{"formula": "reduced-density amorphous InGaZnO4 (ρ = 4.75 g cm⁻³)", "case": "O atom (bonded to 2 Ga and 1 Zn at 1.83 to 2.01 Å), defect-free quenched configuration #6", "xc": "DFT-r2SCAN", "remark": "such values missed their lab check; a learned potential made the glass", "¹⁷O QCC (C_Q) [MHz]": 5.85, "η (EFG)": 0.56}